* hydroxylated monoclinic HfO2(001) with 7.6 bridging OH/nm², reaction O-H* + O-HfCl3* → (O)2HfCl2* + HCl (later ligand exchange; following O-H* + HfCl4 → O-HfCl3* + HCl; the grafted Hf is bonded to two O and one OH of the surface; one surface proton has also moved), 1.06 nm² cell: transition-state theory on HSE06-D3(BJ)//r2SCAN+rVV10 (remark: r2SCAN+rVV10 missed its lab check on barriers; may be largely strain; the products lie above the transition state; the saddle may be that of another motion) log10(k/s⁻¹) at 100 °C -5.7, log10(k/s⁻¹) at 200 °C -1.6, log10(k/s⁻¹) at 300 °C 1.1, log10(k/s⁻¹) at 400 °C 3.0
* Re2Al (space group I4/mmm), single Re self-diffusion hop by the vacancy mechanism, 3.24 Å jump with fractional vector 0, 0, 0.34: r²SCAN (remark: not checked against measurements) energy barrier Eb 6.08 eV
* perovskite CaTiO3 with 1 Y for Ti and 1 interstitial H in 8 formula units, lowest arrangement found, stress-free, space group P1, pseudocubic axes a ≤ b ≤ c: PBEsol on r2SCAN+rVV10 geometries (remark: not checked against measurements) mean Z*aa(Y) 4.46 e, average Y Born charge Z* parallel to b 4.70 e, Born effective charge along c averaged over all Y ions 4.82 e, mean Z*aa(O) -2.82 e, average O Born charge Z* parallel to b -2.77 e, Born effective charge along c averaged over all O ions -2.70 e
* elementary step PF3* + * → PF2* + F* on Mo(110): RPBE//rev-vdW-DF2 forward activation barrier from the adsorbed reactant 0.32 eV, transition-state energy referenced to the vapour-phase reactant -0.60 eV
* Cu adatom on Al-terminated D513 Cu2Al3(0001), top atoms shifted to the lowest form found in the cut's own cell: RPBE (remark: not checked against measurements; this form of the face wouldn't be stable in equilibrium) effective formation energy (stoichiometric bulk reference, 300 °C) -0.13 eV
* tetragonal (P42/nmc) Hf0.5Zr0.5O2 co-doped with Al on 6.25% and Si on 3.12% of the cation sites, with compensating vacancies on 1.56% of the O sites, stress-free, one quasi-random Zr15Hf14Al2SiO63 cell: r2SCAN+rVV10 (remark: the tetragonal cell is distorted, and is tetragonal only on average) CN_eff(Al) 4.8, mean bond length around Al 1.863 Å, CN_eff(Hf) 6.4, mean bond length around Hf 2.122 Å, CN_eff(Zr) 6.5, mean bond length around Zr 2.141 Å
* reaction MgCl(OH)(g) + e⁻ → Mg(OH)(g) + Cl⁻(g): CCSD(T)//ωB97X-D3(BJ) (remark: not checked against measurements) thermochemical onset at 0 K 1.28 eV
* bare Ru(0001), reaction Ru(dmbd)(CO)3 → C9H9O3Ru* + H* (dissociative adsorption; dmbd = 2,3-dimethylbutadiene), 1.01 nm² cell: rev-vdW-DF2//r2SCAN+rVV10 (remark: not checked against measurements; a further reaction gives a lower product; other bonds change too) energy change on going from the separated reactants to the product -3.70 eV
* splitting of chemisorbed SiH2F2 into adsorbed SiH2F and a fluorine adatom on Si-terminated MoSi2(112) with the tetragonal structure: rev-vdW-DF2 d(Si–F) at the transition state for the bond being cleaved 1.81 Å, magnitude of the TS imaginary frequency with the slab atoms held fixed 182 cm-1, net atomic Bader charges summed over the adsorbate in the transition state -0.35 e, zero-point energy correction to the forward activation energy -0.04 eV
* AlN(0001), with NH2 on three in four of the top Al atoms and NH3 on the rest, (cyclopentadienyl)tris(dimethylamido)hafnium adsorbed, 1.00 nm² cell, gas at 10 Pa: transition-state theory on HSE06-D3(BJ)//r2SCAN+rVV10 (remark: not checked against measurements; the polar slab has an unscreened field) log10 θeq of the intact molecule at 250 °C, neglecting reactions -8.1
* a-InGaZnO4 (cooling rate 3 K/ps), Ga atom (bonded to 5 O; 3.58 Å from the defect) at an O vacancy (charge 0; the missing O was bonded to 3 In; nearest metals In at 1.7 Å, In at 2.1 Å, In at 2.4 Å, Ga at 2.9 Å and Ga at 3.5 Å): LAK on r2SCAN geometries (remark: such values missed their lab check; a learned potential made the glass; the sign means little, as η is near 1) ⁷¹Ga C_Q -7.3 MHz
* TiN (space group Fm-3m), free-standing 0.64 nm thick (100) film, 3 atomic layers: r²SCAN Fermi-level DOS per atom 0.374 states/(eV atom)
* zinc-blende AlAs (space group F-43m), B on Al's site: r²SCAN closest boron–arsenic distance, charge state 0 2.19 Å, displacement of B from the lattice site in charge state 0 0.01 Å
* the gas-phase dissociative ionization e⁻ + H2 → H⁺ + H + 2 e⁻, parent molecule: hydrogen: B2GP-PLYP-D3(BJ)//ωB97X-D3(BJ) (remark: this method's mean absolute error is over its lab check's limit) thermochemical onset at 0 K 17.91 eV
* polar orthorhombic (Pca21) Hf0.5Zr0.5O2 with Y on 6.25% of the cation sites and compensating vacancies on 1.56% of the O sites, (111) film at -2% biaxial strain, one quasi-random Hf15Zr15Y2O63 cell, single domain, axis 1 the long one and 3 along the polarization as counted from fluorite: r2SCAN+rVV10 (remark: not checked against measurements) C44 88 GPa, C55 88 GPa, C66 125 GPa
* TiN(111)/o-Hf0.5Zr0.5O2/TiN(111) heterostructure with extra O at an areal density of 5.6 nm⁻², O atom (bonded to 1 Al at 2.14 Å, 2 Ti at 2.19 to 2.42 Å and 2 Hf at 2.20 to 2.32 Å; bonded to the added Al; 1.4 Å outside the electrode's outer plane that the polarization points towards) at Al on Ti's site (in the electrode's outer plane that the polarization points towards) in a stack: LAK ΔSCF on r2SCAN geometries (remark: atoms' shifts narrowly missed their lab check; one small model of the interface; the oxide has a head-to-head domain wall) O 1s binding energy shift with respect to the same atom without the defect 0.06 eV
* polar Pca2₁ ZrO2 containing Sr on 6.25% of cation sites together with compensating O-site vacancies on 3.12% of O sites, stress-free, one quasi-random Zr30Sr2O62 cell, uniform polarization reversal with oxygen crossing the cation planes, through Pbcm: LDA (remark: not checked against measurements) ΔEsw (switching barrier) 119.7 meV per formula unit, end-point energy difference of the switching path (final minus initial) at fixed dopant arrangement 0.0 meV per formula unit, c-axis spontaneous polarization, half the polarization change on switching 62.7 μC/cm2
* Nb (niobium) (space group Im-3m), in shear on (123) along [-1-11], other stresses relaxed: r²SCAN (remark: the structure may change to another form before the highest stress) elastic strain energy per atom at a shear strain of 17.5% 53.2 meV/atom, elastic strain energy per atom at a shear strain of 21% 78.3 meV/atom, elastic strain energy per atom at a shear strain of 22.8% 91.0 meV/atom, elastic strain energy per atom at a shear strain of 24.5% 102.9 meV/atom
* gas-phase reaction WF4 + H2 → WHF3 + HF: PBE0-D3(BJ) (remark: not checked against measurements; the products need a change of spin; oxidative addition wasn't searched) enthalpy of activation at 298 K (one step, relative to separated reactants) 117.4 kJ mol⁻¹, Eyring activation entropy of one step at 298 K and 1 bar, with separated reactants as reference -110 J/(mol K)
* gas-phase dissociative ionization e⁻ + SnMe2(NMe2) → SnMe(NMe2) + CH3⁺ + 2 e⁻: ωB97M-V//ωB97X-D3(BJ) (remark: not checked against measurements) thermochemical onset at 0 K 10.97 eV
* the gas-phase dissociation InMe2(OSiMe3) → InMe2 + OSiMe3: PBE0-D3(BJ)//ωB97X-D3(BJ) (remark: not checked against measurements) bond dissociation energy at 0 K 4.03 eV
* anatase titanium dioxide (space group I41/amd), substitutional Cu impurity at the Ti site (CuTi), in its lowest form at each charge: DD-r2SCAN (remark: not checked against measurements) charge-state transition level (−/2−) referenced to the VBM 2.03 eV, pressure coefficient of the (-1/-2) charge transition level with respect to the valence band edge 25 meV/GPa, d(EC − ET)/dp, -1/-2 level -27 meV/GPa
* gas-phase reaction SiF3(NSi2H6) → SiF3 + NSi2H6, NSi2H6: disilylamido: PBE0-D3(BJ) (remark: not checked against measurements) BDE at 298 K 496.8 kJ mol⁻¹, ΔS(298 K, 1 bar) for the reaction 193 J/(mol K)
* AB-type thermal ALD of CoSi (A = CoCp(CO)2, B = SiH3Cl) on mixed Co/Si-terminated CoSi(100), doses: 10 Pa for 2 s then 100 Pa for 10 s, with 5 s purges: a mean-field microkinetic model on RPBE//rev-vdW-DF2 (worse than guessing on published processes) (remark: this model missed its lab check; growth from the precursor alone may be false; the model has no sink for the precursor's carbon, so any that stays limits growth; some by-products' volatility is assumed; no growth of CoSi, with solid C favoured; that may be false, as this functional puts deposition too far uphill) net growth per cycle of cobalt at a deposition temperature of 200 °C 0.00 atoms/nm², net growth per cycle of silicon at a deposition temperature of 200 °C 0.00 atoms/nm²
* Si (silicon), S–C defect pair (SSi–CSi), charge 0, C3v symmetry, atom: the defect's C, with 3 Si as neighbours: r²SCAN highest local vibrational mode (LVM) frequency with only this atom allowed to move 724 cm-1, single-atom vibrational frequency along the axis of intermediate stiffness with all other atoms frozen 712 cm-1, ν̃_E (softest axis, all other atoms fixed) 337 cm-1
* Al3Sc (scandium trialuminide), (221) facet, L12 structure, unreconstructed, vicinal to (111), lowest-energy edge termination in PBEsol at midway chemical potentials, whose least coordinated atom is Sc with 7 neighbours, with 0.33 more Sc atoms per period than the crystal and its terraces would have: LDA on rescaled PBEsol geometries (remark: not checked against measurements) work function 4.12 eV
* crystalline InGaZnO4 (R3m) containing 7.7×10²⁰ cm⁻³ of substitutional Nb on 6.25% of the Ga positions, crystal with Ga and Zn in separate layers, periodic array of neutral dopants, at the undoped r2SCAN lattice, site symmetry m, no spin-orbit coupling: r²SCAN (remark: the same calculation in HSE06 missed its lab check; another form is close in energy, and other methods may prefer it) computed Δ(EC − EV) on doping for the host-like band edges 0.054 eV
* LuOs2 (space group P63/mmc): r²SCAN (remark: not checked against measurements) contribution of open sheets to the total Fermi surface area 96 %, closed hole pocket share of the Fermi surface area 3 %
* β-Ga2O3 (C2/m) with Lu on 8.33% of the Ga sites (3.2×10²¹ cm⁻³), periodic array of neutral dopants, site beside 6 O, at the undoped r2SCAN lattice, no spin-orbit coupling: r²SCAN (remark: not checked against measurements) relative conduction band velocity at EF assuming one electron per dopant (doped over undoped, with the dopant-array band-folding correction) 0.99, conduction-band unfolding weight at the nominal Fermi energy for one electron per impurity 92 %, site-projected CB weight on Lu (at the filling level for 1 electron/dopant) 1.9 %, replaced-atom character of the undoped conduction band at the energy corresponding to a filling of one electron per dopant 4.0 %
* pair of neutral Co and As atoms in vacuum, lowest electronic state found, head-on collision, by centre-of-mass energy: scalar-relativistic CCSD(T) (remark: not checked against measurements; less sure, as one determinant describes the pair poorly) minimum internuclear distance at a collision energy of 100 eV 0.997 Å
* 4H-silicon carbide (space group P63mc), Ta interstitial (Ta(i)), net spin 0 μB at charge +3 and 1 μB at charge +2: DD-r2SCAN (remark: such values missed their lab check) vertical luminescence energy for conduction-band electron capture, initial defect charge +3 1.88 eV, vertical optical transition energy for electron ionization at q = +2 2.78 eV, Eem for hole capture at q = +2 (vertical, if radiative) 0.72 eV, vertical valence-band-to-defect transition energy, initial charge +3 1.63 eV
* Cl occupying the oxygen site in amorphous 1:2:1 In-Ga-Zn oxide, Fermi level at the conduction band minimum, against ½Cl2 and ½O2: HSE06 (remark: a learned potential made the glass; not checked against measurements; some of its traps are shallow in r2SCAN, and may ionise in a larger cell) site-to-site standard deviation of the formation energy in charge state -1 0.59 eV